With r²SCAN+rVV10, we obtain for Cu2CrSe4 [No. 121] a cell parameter a of 5.387 Å, a unit-cell parameter c of 10.54 Å, a density of 5.374 g/cm^3, a nearest-neighbor distance averaged over all atoms of 2.293 Å, a smallest first-neighbour distance of copper of 2.363 Å and a maximum first-shell bond length around copper of 2.363 Å. Calculations on W3Mo4 [No. 139] with r2SCAN yield a cell parameter a of 3.158 Å, a unit-cell parameter c of 22.11 Å, a density of 14.09 g/cm^3 and a nearest-neighbor distance averaged over all atoms of 2.734 Å. Calculations on FeCoAl [No. 194] with LDA (VWN) yield a density of states within about 0.2 eV of the Fermi energy of 0.933 states/eV per atom, a spin polarization near the Fermi level of -36.35 % and a largest local magnetic moment (spin contribution) of 2.198 μB. Calculations on La2Rh4Si4ON [No. 123] with PBEsol+DMFT yield a largest local d moment surviving at long times in the paramagnet of 0.009 μB, a largest equal-time local magnetic moment of any d shell of 1.154 μB and a mass enhancement factor of 1.027.